First-principles data

Within r2SCAN meta-GGA, a slab model of the (110) surface of dialuminum triselenide (Al₂Se₃) (about 7 Å thick, with S for the outermost Se) is found to have an IP of 6.77 eV.